Simulation summary

[HSE06 + SOC] C12H22CaO14 [C2], holes: Seebeck coefficient at room temperature and a carrier concentration of 1e+18 cm⁻³ = 690 uV/K, Seebeck coefficient at room temperature and a carrier concentration of 1e+19 cm⁻³ = 491 uV/K, Seebeck coefficient at room temperature and a carrier concentration of 1e+20 cm⁻³ = 291 uV/K, Seebeck coefficient at room temperature and a carrier concentration of 1e+21 cm⁻³ = 84 uV/K
[r²SCAN + SOC] Pd2Si [P-62m], holes (remark: The undoped crystal's own electrons and holes change the coefficient by 10 μV/K or more up to 10²¹ per cm³ at 300 K, up to 10²¹ at 600 K and up to 10²¹ at 900 K, and the second set's often at heavier doping and lower temperature too. Those values hang on the overlap, and on giving electrons and holes the same relaxation time. HSE06 gives these bands no gap): Seebeck coefficient at room temperature and a carrier concentration of 1e+18 cm⁻³ = 5 uV/K, Seebeck coefficient at room temperature and a carrier concentration of 1e+19 cm⁻³ = 5 uV/K, Seebeck coefficient at room temperature and a carrier concentration of 1e+20 cm⁻³ = 5 uV/K, Seebeck coefficient at room temperature and a carrier concentration of 1e+21 cm⁻³ = 5 uV/K
[r²SCAN + SOC] Cd2OTe [I-42d], holes (remark: The undoped crystal's own electrons and holes change the coefficient by 10 μV/K or more up to 10²⁰ per cm³ at 300 K, up to 10²⁰ at 600 K and up to 10²¹ at 900 K, and the second set's often at heavier doping and lower temperature too. Those values, of which some even have their sign reversed, hang on the gap, and on giving electrons and holes the same relaxation time. r2SCAN usually makes a gap too narrow. HSE06 gives these bands a gap of 0.41 eV): Seebeck coefficient at room temperature and a carrier concentration of 1e+18 cm⁻³ = -66 uV/K, Seebeck coefficient at room temperature and a carrier concentration of 1e+19 cm⁻³ = 63 uV/K, Seebeck coefficient at room temperature and a carrier concentration of 1e+20 cm⁻³ = 258 uV/K, Seebeck coefficient at room temperature and a carrier concentration of 1e+21 cm⁻³ = 105 uV/K
[r²SCAN + SOC] SrGe(PO4)2 [C2/c], conduction electrons: Seebeck coefficient at room temperature and a carrier concentration of 1e+18 cm⁻³ = -440 uV/K, Seebeck coefficient at room temperature and a carrier concentration of 1e+19 cm⁻³ = -247 uV/K, Seebeck coefficient at room temperature and a carrier concentration of 1e+20 cm⁻³ = -90 uV/K, Seebeck coefficient at room temperature and a carrier concentration of 1e+21 cm⁻³ = -48 uV/K
[HSE06 + SOC] Li2ZnSn [Fm-3m], holes: Seebeck coefficient at room temperature and a carrier concentration of 1e+18 cm⁻³ = 1 uV/K, Seebeck coefficient at room temperature and a carrier concentration of 1e+19 cm⁻³ = 1 uV/K, Seebeck coefficient at room temperature and a carrier concentration of 1e+20 cm⁻³ = 1 uV/K, Seebeck coefficient at room temperature and a carrier concentration of 1e+21 cm⁻³ = 1 uV/K
[r²SCAN + SOC] MgCdSn2As4 [I-4], conduction electrons (remark: The undoped crystal's own electrons and holes change the coefficient by 10 μV/K or more up to 10¹⁸ per cm³ at 900 K, and the second set's often at heavier doping and lower temperature too. Those values hang on the gap, and on giving electrons and holes the same relaxation time. r2SCAN usually makes a gap too narrow. HSE06 gives these bands a gap of 0.80 eV): Seebeck coefficient at room temperature and a carrier concentration of 1e+18 cm⁻³ = -140 uV/K, Seebeck coefficient at room temperature and a carrier concentration of 1e+19 cm⁻³ = -45 uV/K
[HSE06 + SOC] SrSeO4 [P21/c], holes (remark: The holes are so heavy that they may hop rather than move in bands, which the calculation assumes): Seebeck coefficient at room temperature and a carrier concentration of 1e+18 cm⁻³ = 765 uV/K, Seebeck coefficient at room temperature and a carrier concentration of 1e+19 cm⁻³ = 567 uV/K, Seebeck coefficient at room temperature and a carrier concentration of 1e+20 cm⁻³ = 369 uV/K, Seebeck coefficient at room temperature and a carrier concentration of 1e+21 cm⁻³ = 173 uV/K
[r²SCAN + SOC] CaRh2B2 [Fddd], holes (remark: The undoped crystal's own electrons and holes change the coefficient by 10 μV/K or more up to 10²¹ per cm³ at 300 K, up to 10²¹ at 600 K and up to 10²¹ at 900 K, and the second set's often at heavier doping and lower temperature too. Those values hang on the overlap, and on giving electrons and holes the same relaxation time. r2SCAN can close a real gap. HSE06 gives these bands no gap): Seebeck coefficient at room temperature and a carrier concentration of 1e+18 cm⁻³ = 8 uV/K, Seebeck coefficient at room temperature and a carrier concentration of 1e+19 cm⁻³ = 8 uV/K, Seebeck coefficient at room temperature and a carrier concentration of 1e+20 cm⁻³ = 8 uV/K, Seebeck coefficient at room temperature and a carrier concentration of 1e+21 cm⁻³ = 11 uV/K
[r²SCAN + SOC] half-Heusler TaPtGa, conduction electrons (remark: The undoped crystal's own electrons and holes change the coefficient by 10 μV/K or more up to 10¹⁸ per cm³ at 900 K, and the second set's often at heavier doping and lower temperature too. Those values hang on the gap, and on giving electrons and holes the same relaxation time. HSE06 gives these bands a gap of 1.49 eV): Seebeck coefficient at room temperature and a carrier concentration of 1e+18 cm⁻³ = -440 uV/K, Seebeck coefficient at room temperature and a carrier concentration of 1e+19 cm⁻³ = -247 uV/K, Seebeck coefficient at room temperature and a carrier concentration of 1e+20 cm⁻³ = -90 uV/K, Seebeck coefficient at room temperature and a carrier concentration of 1e+21 cm⁻³ = -28 uV/K
[r²SCAN + SOC] h-BN [P63/mmc], electrons: Seebeck coefficient at room temperature and a carrier concentration of 1e+18 cm⁻³ = -605 uV/K, Seebeck coefficient at room temperature and a carrier concentration of 1e+19 cm⁻³ = -408 uV/K, Seebeck coefficient at room temperature and a carrier concentration of 1e+20 cm⁻³ = -215 uV/K, Seebeck coefficient at room temperature and a carrier concentration of 1e+21 cm⁻³ = -67 uV/K
[r²SCAN + SOC] SrAs [P-62m], holes (remark: The undoped crystal's own electrons and holes change the coefficient by 10 μV/K or more up to 10¹⁸ per cm³ at 300 K, up to 10¹⁹ at 600 K and up to 10²⁰ at 900 K, and the second set's often at heavier doping and lower temperature too. Those values, of which some even have their sign reversed, hang on the gap, and on giving electrons and holes the same relaxation time. r2SCAN usually makes a gap too narrow. HSE06 gives these bands a gap of 0.55 eV): Seebeck coefficient at room temperature and a carrier concentration of 1e+18 cm⁻³ = 414 uV/K, Seebeck coefficient at room temperature and a carrier concentration of 1e+19 cm⁻³ = 238 uV/K, Seebeck coefficient at room temperature and a carrier concentration of 1e+20 cm⁻³ = 89 uV/K, Seebeck coefficient at room temperature and a carrier concentration of 1e+21 cm⁻³ = 34 uV/K
[r²SCAN + SOC] MnAlSi [Pnma], conduction electrons (remark: The undoped crystal's own electrons and holes change the coefficient by 10 μV/K or more up to 10¹⁸ per cm³ at 600 K and up to 10¹⁹ at 900 K, and the second set's often at heavier doping and lower temperature too. Those values hang on the gap, and on giving electrons and holes the same relaxation time): Seebeck coefficient at room temperature and a carrier concentration of 1e+18 cm⁻³ = -678 uV/K, Seebeck coefficient at room temperature and a carrier concentration of 1e+19 cm⁻³ = -481 uV/K, Seebeck coefficient at room temperature and a carrier concentration of 1e+20 cm⁻³ = -290 uV/K, Seebeck coefficient at room temperature and a carrier concentration of 1e+21 cm⁻³ = -128 uV/K
[r²SCAN + SOC] TiP2S6 [Fdd2], conduction electrons (remark: The undoped crystal's own electrons and holes change the coefficient by 10 μV/K or more up to 10¹⁸ per cm³ at 900 K, and the second set's often at heavier doping and lower temperature too. Those values hang on the gap, and on giving electrons and holes the same relaxation time. r2SCAN usually makes a gap too narrow. HSE06 gives these bands a gap of 2.37 eV): Seebeck coefficient at room temperature and a carrier concentration of 1e+18 cm⁻³ = -705 uV/K, Seebeck coefficient at room temperature and a carrier concentration of 1e+19 cm⁻³ = -507 uV/K, Seebeck coefficient at room temperature and a carrier concentration of 1e+20 cm⁻³ = -310 uV/K, Seebeck coefficient at room temperature and a carrier concentration of 1e+21 cm⁻³ = -123 uV/K
[HSE06 + SOC] BaP8 [P-1], holes: Seebeck coefficient at room temperature and a carrier concentration of 1e+18 cm⁻³ = 546 uV/K, Seebeck coefficient at room temperature and a carrier concentration of 1e+19 cm⁻³ = 349 uV/K, Seebeck coefficient at room temperature and a carrier concentration of 1e+20 cm⁻³ = 167 uV/K, Seebeck coefficient at room temperature and a carrier concentration of 1e+21 cm⁻³ = 33 uV/K
[DFT-HSE06] PrOBr [P4/nmm], holes: Seebeck coefficient at room temperature and a carrier concentration of 1e+18 cm⁻³ = 728 uV/K, Seebeck coefficient at room temperature and a carrier concentration of 1e+19 cm⁻³ = 530 uV/K, Seebeck coefficient at room temperature and a carrier concentration of 1e+20 cm⁻³ = 332 uV/K, Seebeck coefficient at room temperature and a carrier concentration of 1e+21 cm⁻³ = 136 uV/K
[r²SCAN + SOC] AuGa5Te8 [C2], holes (remark: The undoped crystal's own electrons and holes change the coefficient by 10 μV/K or more up to 10¹⁸ per cm³ at 300 K, up to 10¹⁹ at 600 K and up to 10²⁰ at 900 K, and the second set's often at heavier doping and lower temperature too. Those values, of which some even have their sign reversed, hang on the gap, and on giving electrons and holes the same relaxation time. r2SCAN usually makes a gap too narrow. HSE06 gives these bands a gap of 0.44 eV): Seebeck coefficient at room temperature and a carrier concentration of 1e+18 cm⁻³ = 191 uV/K, Seebeck coefficient at room temperature and a carrier concentration of 1e+19 cm⁻³ = 220 uV/K, Seebeck coefficient at room temperature and a carrier concentration of 1e+20 cm⁻³ = 121 uV/K, Seebeck coefficient at room temperature and a carrier concentration of 1e+21 cm⁻³ = 29 uV/K